| crystal | symmetry | method | V/N [Å³/atom] |
|---|---|---|---|
| SnGe3Si2N8 | No. 44 | DFT (PBEsol) | 10.0 |